First-principles data

Q: What does HSE06 give for V_N near the Si3N4/GaN interface on the polar faces of GaN (1.4 Å into the GaN from interface 1, the Ga face, (0001), of GaN against Si3N4, at a site bonded to 4 Ga, Fermi level at the VBM of GaN, against N2 molecules) (remark: one site in one model; not checked against measurements)?
A: The formation energy (charge +3) is -0.04 eV, the formation energy (charge +2) is 0.48 eV, the formation energy (charge +1) is 0.84 eV, the formation energy (charge 0) is 3.86 eV and the formation energy (charge -1) is 7.06 eV.

Q: What does rev-vdW-DF2 give for CH2CHCH2 on Al/Ni-terminated NiAl(110) (remark: this method missed its lab check)?
A: The formation energy (against CH4(g) and H2(g)) is 2.89 eV.